- KHTeOF4 (P21), neutral F vacancy (site 3 of 4), 32-atom cell, from the pure elements: r²SCAN energy of formation 4.6 eV
- AgMnBr3 (C2/m, no. 12), (110) surface, 11.5 Å thick: r²SCAN ionisation energy 6.8 eV
- Ba5Ga5Sn (P-6m2), Y substituting for Ba (14-fold site), 1 in 15: r²SCAN a-axis length 5.972 angstrom, unit cell dimension c 10.87 angstrom, mean dopant–neighbour distance over the 14 closest atoms 3.457 angstrom, relative variation of the volume per atom -2.374 %
- TaPt<sub>4</sub>Zn<sub>3</sub> (P4/mmm): PBEsol D(E) averaged from about 0.4 eV below to about 0.4 eV above E<sub>F</sub> 0.345 states/eV per atom, Hill shear modulus 84.72 GPa, isotropic Young's modulus in the Voigt–Reuss–Hill (VRH) scheme 224.4 GPa, stiffness matrix element C11 362.5 GPa, stiffness matrix element C12 122.3 GPa, stiffness matrix element C13 171.7 GPa
- Gd<sub>2</sub>CCl (R-3m): BEEF-vdW magnetic moment 3.6 Bohr magnetons per atom
- ZrIrNiAl (F-43m), (110) surface, 6.6 Å film: LDA workfunction 4.0 eV
- Y<sub>3</sub>RhAl<sub>3</sub>Sn<sub>2</sub> (P31m), Al<sub>Y</sub><sup>0</sup> center, 27-atom cell, from the pure elements: optB88-vdW (remark: doubtful: it includes the strain energy of another functional's geometry) energy of formation 2.1 eV
- Mg<sub>4</sub>IrPdIn<sub>2</sub> (P-6m2): LDA (remark: doubtful: it includes the strain energy of another functional's geometry) heat of formation -0.4 eV/atom
- BaIr<sub>2</sub>As<sub>2</sub> (I4/mmm), (100) slab, 4.0 Å film: HISS+SOC workfunction 4.6 eV
- Ir<sub>3</sub>PtGe<sub>4</sub> (Pm): HSE06 D(E) averaged from about 0.4 eV below to about 0.4 eV above E<sub>F</sub> 0.246 states/eV per atom
- TaPtSe<sub>2</sub>Te<sub>2</sub> (P-3m1), Se<sub>Pt</sub><sup>0</sup> center, 24-atom cell: r2SCAN+rVV10 average outward movement of the atoms coordinating the defect site 0.140 angstrom, maximum change in position of a host atom 0.142 angstrom
- Hf<sub>5</sub>ZrO<sub>6</sub> (P-6): r²SCAN calculated band gap 0.0 eV
- Ti<sub>3</sub>Ni<sub>4</sub>Si<sub>4</sub> (C2/m), Ti<sub>Ni</sub><sup>0</sup> center, 33-atom cell: HSE06 calculated ε(lowest unoccupied) − ε(highest occupied) 0.000 eV
- Ag<sub>2</sub>S<sub>3</sub> (Fdd2), (100) slab, 6.0 Å film: WC ionisation energy 5.5 eV
- LaScPt<sub>2</sub>Ge<sub>2</sub> (P-3m1): r²SCAN heat of formation -1.2 eV/atom
- YAuO (P4/nmm): MACE-MPA-0 (machine-learned potential) V/N 18 A^3/atom